DFT results

Q: What does DFT-HSE06 give for tetragonal Co$_{5}$Nb$_{3}$Ti$_{2}$ [P4/mmm]?
A: The V/N is 13.2 Å³ per atom.

Task: estimate the SG4 result for tetragonal AuRu$_{2}$Y$_{3}$ [P4/mmm] (remark: without LO-TO splitting).
Answer: highest Γ-point phonon frequency 216 1/cm

Q: What does DFT-r2SCAN give for rhombohedral Ga$_{2}$Se$_{3}$ [R$\bar{3}$]?
A: The formation energy per atom is -0.47 eV/atom.
Measurements on Ga2Se3 (cubic, F-43m) find a formation enthalpy of -408.8 kJ/mol (298 K).

Task: estimate the LAK result for cubic HgTe [F$\bar{4}$3m] (under biaxial strain of -2% in the (110) plane).
Answer: E$_{strained}$ − E$_{unstrained}$ 5.753 meV atom⁻¹ and average in-plane stress (σ$_{xx}$ + σ$_{yy}$)/2 (tensile > 0) -1.218 GPa

Task: estimate the rMS-RPBEl result for tetragonal Cr$_{2}$ScGe$_{2}$ [I4/mmm].
Answer: density of electronic states g(E) within roughly 0.2 eV on either side of the Fermi level 0.437 states/eV per atom and largest local magnetic moment (spin contribution) 2.958 μB

Q: What does DFT-HSE06 give for monoclinic Zn$_{3}$Cd$_{3}$S$_{2}$Se$_{4}$ [Pm] (+1.6% (001) biaxial strain, out-of-plane dimension fixed)?
A: The calculated smallest valence-to-conduction band gap at the same k-point is 1.718 eV.

Task: estimate the AM05 result for CsTlRuBr6 [F-43m] (remark: doubtful: it includes the strain energy of another functional's geometry).
Answer: formation energy per atom -0.78 eV/atom

Q: What does DFT-r2SCAN give for MnP-type IrSi [Pnma]?
A: The calculated electronic band gap is 0.00 eV.